formula & case & theory & remark & O 1s BE shift vs. mean O BE of the defect-free film [eV] \\
\hline
In$_{2}$O$_{3}$ in the amorphous phase & O atom (neighbours In at 2.11 Å (which has 6 O), In at 2.11 Å (6 O), In at 2.16 Å (6 O), In at 2.35 Å (6 O)), pristine, quenched model 4 & HSE06 ΔSCF on r2SCAN geometries & not checked against measurements; a learned potential made the glass & 0.05 \\